DFT results

crystal  space group  method  calculated excess of the least direct gap over the band gap by DD-RSH-CAM [eV]
monoclinic CaY2Te4  P2/m  DD-RSH-CAM with spin-orbit coupling  0.00
Cu2ZnSiTe2S2  C2  DD-RSH-CAM with spin-orbit coupling  0.00
tetragonal Mg4Te3Se  P-4m2  DD-RSH-CAM with spin-orbit coupling  0.00
monoclinic GeSiS3  P21/c  DD-RSH-CAM with spin-orbit coupling  0.00
orthorhombic CuAlSeS  I212121  DD-RSH-CAM with spin-orbit coupling  0.00
monoclinic CuBeGaSe3  Cc  DD-RSH-CAM with spin-orbit coupling  0.00
CuSi2P3  Cc  DD-RSH-CAM with spin-orbit coupling  0.00
kyanite-type Al2GeO5  -  DD-RSH-CAM with spin-orbit coupling  0.03
orthorhombic Ca2CdSeS2  Cmcm  DD-RSH-CAM with spin-orbit coupling  0.48
tetragonal Ca4ZnO5  I4  DD-RSH-CAM with spin-orbit coupling  0.01
BaTiTeO6  P312  DD-RSH-CAM with spin-orbit coupling  0.00
orthorhombic YF3  Pnma  DD-RSH-CAM with spin-orbit coupling  0.00
thortveitite-type Sc2Si2O7  -  DD-RSH-CAM  0.11
NaCl-type SrO  -  DD-RSH-CAM with spin-orbit coupling  0.07
monoclinic YHfF7  P21  DD-RSH-CAM with spin-orbit coupling  0.02
cubic Pb2Lu2O7  Fd-3m  DD-RSH-CAM with spin-orbit coupling  0.00
triclinic TaSb3O7  P1  DD-RSH-CAM with spin-orbit coupling  0.06
KCu2TaSe4  Ama2  DD-RSH-CAM with spin-orbit coupling  0.05
CuBe2GaS4  I-42m  DD-RSH-CAM with spin-orbit coupling  0.12
tetragonal AgCuZnSiTe4  I-4  DD-RSH-CAM with spin-orbit coupling  0.04
tetragonal Mg3ZnTe4  I-42m  DD-RSH-CAM with spin-orbit coupling  0.00
tetragonal CuMg2InS4  I-42m  DD-RSH-CAM with spin-orbit coupling  0.00
wolframite-type MgWO4  P2/c  DD-RSH-CAM with spin-orbit coupling  0.09
double perovskite Ba2InNbO6  -  DD-RSH-CAM with spin-orbit coupling  0.06